- LiNaAg2I4 (I-42m): evGW0@r²SCAN computed bandgap 4.37 eV